Computed values

Formula; Space group; System; Method; Result
Tl4PoO; P21/m; -; r2SCAN+rVV10; D(E_F) 0.019 per eV per atom
Br6Li3Mn; P21/c, no. 14; -; r2SCAN+U+rVV10; "onset of opposite-spin states below the top of the valence band 0.15 eV; E_CBM(opposite spin) − E_CBM 2.77 eV"
niobium oxide diiodide; C2, no. 5; -; r2SCAN+rVV10; CBM effective mass 0.87 m_0
LaNiPtY; Amm2, no. 38; -; DFT (r2SCAN); "average QTAIM atomic volume of La 22.6 Å^3; average QTAIM atomic volume of Y 16.4 Å^3; average QTAIM atomic volume of Ni 22.1 Å^3; average QTAIM atomic volume of Pt 29.3 Å^3"
AlFeGa; Pmmm, no. 47; -; DFT (r2SCAN); bulk resistivity times mean free path along the axis where the product is largest 117 ×10⁻¹⁶ Ω m²
Cs3Sn2I2Cl5; I4/mmm; 119Sn Mössbauer spectrum; r2SCAN+rVV10; "Sn isomer shift δ (vs. CaSnO3 or SnO2) 4.17 mm/s; electric quadrupole splitting at the tin nucleus 0.29 mm/s; principal EFG component V_zz at the Sn site -3.49 ×10²¹ V/m²; (V_xx − V_yy)/V_zz at the Sn site 0.00"
HoOsB2; Pnma; -; DFT (r2SCAN); "volume-normalised absorption cross-section of a small spherical particle in water over 400–700 nm 12 μm²/μm³; volume-normalised absorption cross-section of a small spherical particle in water over 700–1350 nm 4.6 μm²/μm³"
AsCu2LaSb; P4/nmm, no. 129; -; DFT (r2SCAN); "intraband plasma frequency 3.88 eV; Fermi velocity v_F (rms) 7.60 ×10⁵ m/s; ρ_0 × λ 27.4 ×10⁻¹⁶ Ω m²; ω_p,min 1.82 eV; maximum Drude plasma frequency 4.57 eV; best-axis ρλ 20.7 ×10⁻¹⁶ Ω m²"
MgMnPd6; P4/mmm, no. 123; -; DFT (r2SCAN); heat of formation -0.41 eV/atom
Cu3RhSr; Cmcm, no. 63; -; DFT (r2SCAN); heat of formation -0.02 eV/atom
B3C2La2; Cmmm, no. 65; -; DFT (r2SCAN); "La 5d electron count per atom (filled states) 1.9; DOS-weighted average of E − E_F over occupied La 5d states -2.90 eV; La 4f electron count per atom (filled states) 0.2; DOS-weighted average of E − E_F over occupied La 4f states -1.88 eV; B 2p electron count per atom (filled states) 2.3; DOS-weighted average of E − E_F over occupied B 2p states -4.41 eV"
GaLa12Ni6; Im-3, no. 204; -; DFT (r2SCAN); "Ni–Ni nearest-neighbor distance 2.57 Å; distance between the nearest lanthanum and nickel atoms 2.75 Å; distance between the nearest lanthanum and gallium atoms 3.64 Å"
La4SSe3; Cmmm, no. 65; -; r2SCAN+rVV10; "average QTAIM atomic volume of La 23.3 Å^3; average QTAIM atomic volume of Se 32.5 Å^3; average QTAIM atomic volume of S 28.4 Å^3"
PtHg2; P4/mmm; -; DFT (r2SCAN); theoretical fundamental gap including spin–orbit effects 0.00 eV
LaYSc2; Amm2; -; DFT (r2SCAN); "La 5d electron count per atom (filled states) 2.7; DOS-weighted average of E − E_F over occupied La 5d states -1.03 eV; La 4f electron count per atom (filled states) 0.1; DOS-weighted average of E − E_F over occupied La 4f states -0.49 eV; Y 4d electron count per atom (filled states) 2.1; DOS-weighted average of E − E_F over occupied Y 4d states -0.87 eV"
BaNi2P2; Fddd, no. 70; -; DFT (r2SCAN); "average QTAIM atomic volume of Ba 24.5 Å^3; average QTAIM atomic volume of Ni 13.0 Å^3; average QTAIM atomic volume of P 19.9 Å^3"
NaFe2(HPO4)(PO4); P-1; -; r2SCAN+U shifted to the HSE06 gap; "n_∞ 1.59; ε_∞ 2.53; RI at 589 nm 1.61; long-wavelength birefringence 0.032; birefringence value (Δn) at λ = 589 nm 0.033; Abbe number (ν_d) 52"
BiK9P4S16; P21212, no. 18; -; r2SCAN+rVV10; "average QTAIM atomic volume of K 21.3 Å^3; average QTAIM atomic volume of Bi 22.5 Å^3; average QTAIM atomic volume of P 10.0 Å^3; average QTAIM atomic volume of S 32.4 Å^3"
AcO8Rb3V2; P-3m1, no. 164; -; DFT (r2SCAN); cell volume per atom 19.3 Å3/atom
Rb3Cu2CoF9; Cm; -; r2SCAN+U; cell volume per atom 13.9 Å3/atom
Ga2Ti5V; P-4m2, no. 115; -; DFT (r2SCAN); "principal EFG component V_zz at the V site 3.18 ×10²¹ V/m²; (V_xx − V_yy)/V_zz at the V site 0.22; magnitude of e²qQ/h at the V site 4.00 MHz; highest-frequency V NQR line 0.854 MHz; principal EFG component V_zz at the Ga site 0.79 ×10²¹ V/m²; (V_xx − V_yy)/V_zz at the Ga site 0.02"
GaTi2Zn2; Cmmm, no. 65; -; DFT (r2SCAN); "Zn–Zn nearest-neighbor distance 2.60 Å; Ga–Ga nearest-neighbor distance 2.76 Å; Ti–Ti nearest-neighbor distance 2.76 Å"
C14H19N3O3; P-1; -; r2SCAN+rVV10; "average Bader charge of C 0.43 e; average Bader charge of H 0.09 e; average Bader charge of O -1.25 e; average Bader charge of N -1.28 e"
AuFeNb2; P4/mmm, no. 123; -; DFT (r2SCAN); "interband part of Im ε(ω) at a photon energy of 3 eV 18; interband part of Im ε(ω) at a photon energy of 5 eV 10"